Ga12CdCs4Sb6P4 (space group I-43m), temperature: 300, bands: hse06, doping: 19
functional: Boltzmann transport with scattering in proportion to the density of states (r2SCAN's bands fitted to HSE06's, with spin-orbit coupling)
Seebeck coefficient with 10¹⁹ electrons per cm³ at 300 K, with scattering in proportion to the density of states: -216 μV/K
Seebeck coefficient with 10¹⁹ holes per cm³ at 300 K, with scattering in proportion to the density of states: 306 μV/K

Sc2CO (space group R-3m), temperature: 300, bands: hse06, doping: 19
functional: Boltzmann transport with scattering in proportion to the density of states (r2SCAN's bands fitted to HSE06's, with spin-orbit coupling)
Seebeck coefficient with 10¹⁹ electrons per cm³ at 300 K, with scattering in proportion to the density of states: -212 μV/K
Seebeck coefficient with 10¹⁹ holes per cm³ at 300 K, with scattering in proportion to the density of states: 251 μV/K

SnCaSe2 (space group I41/amd), temperature: 300, bands: hse06, doping: 19
functional: Boltzmann transport with scattering in proportion to the density of states (r2SCAN's bands fitted to HSE06's, with spin-orbit coupling)
Seebeck coefficient with 10¹⁹ electrons per cm³ at 300 K, with scattering in proportion to the density of states: -206 μV/K
Seebeck coefficient with 10¹⁹ holes per cm³ at 300 K, with scattering in proportion to the density of states: 239 μV/K